Simulation summary

Task: estimate the DD-RSH-CAM result for Cr_Zn in cubic ordered Mg0.125Zn0.875Se (F-43m) (ordered compound, not a random alloy, Wyckoff site 4b, 4 × Se at d_avg = 2.47 Å) (remark: less sure for a partly filled d or f shell; this method missed its lab check).
Answer: ε(0/+) − Ev 0.38 eV, Ec − ε(0/+) 2.82 eV, ε(-/0) − Ev 2.91 eV and Ec − ε(-/0) 0.29 eV

Task: estimate the r2SCAN+rVV10 with HSE06 band edges result for Co_i in monoclinic As2Se3 (C2/m) (remark: a lower state may be missing; less sure for a partly filled d or f shell; a charge may not be stable; this method missed its lab check).
Answer: ε(-/0) − Ev 1.04 eV and Ec − ε(-/0) 0.02 eV

Q: What does DD-RSH-CAM + a hydrogenic model with r2SCAN's band mass give for Ge on As's site in Al4Sb3As (P-43m) (an ordered alloy) (remark: spin-orbit coupling matters here, and is left out; this method missed its lab check)?
A: The ε(-/0) − Ev is 0.06 eV and the Ec − ε(-/0) is 1.41 eV.

Q: What does HSE06 give for the Na_i–C_O pair in α-quartz SiO2 (P3221) (ground-state configuration in each charge state) (remark: not checked against measurements)?
A: The ε(-/0) − Ev is 4.33 eV, the rate of change with pressure of ET − EV for the (0/-1) level is 1 meV/GPa and the pressure coefficient of EC − ε(0/-1) is 104 meV/GPa.

Task: estimate the r²SCAN result for the O_i–Si_Y pair in C-type Y2O3 (ground-state configuration in each charge state) (remark: not checked against measurements).
Answer: ε(-/+) − Ev 0.98 eV, rate of change with pressure of ET − EV for the (+1/-1) level 22 meV/GPa and pressure coefficient of EC − ε(+1/-1) 5 meV/GPa

Q: What does DD-r2SCAN give for the Cu_i–In_Hf pair in m-HfO2 (ground-state configuration in each charge state) (remark: not checked against measurements)?
A: The ε(+/2+) − Ev is 1.16 eV, the rate of change with pressure of ET − EV for the (+2/+1) level is 1 meV/GPa and the pressure coefficient of EC − ε(+2/+1) is 7 meV/GPa.

Task: estimate the r²SCAN result for a defect pair of a vanadium substitutional on Si and a Sc substitutional on Si in 4H-SiC (P63mc) (kk configuration on Si sites, total magnetic moment 1 μ_B for q = -1 and 2 μ_B for q = -2) (remark: the pair isn't bound at some charges; this method missed its lab check).
Answer: ε(2-/-) − Ev 2.48 eV and Ec − ε(2-/-) 0.12 eV

Q: What does r²SCAN give for Al_Zr in ordered Hf0.5Zr0.5O2 (Pc) (total magnetic moment 1 μB for q = 0 and 0 μB for q = -1) (remark: the same atoms are lower as another defect; this method missed its lab check)?
A: The ε(-/0) − Ev is 0.36 eV and the Ec − ε(-/0) is 4.11 eV.